Computed values

According to MS1, LuPtAs (P63/mmc) has a density of states within about 0.4 eV of the Fermi level of 0.267 states/eV per atom.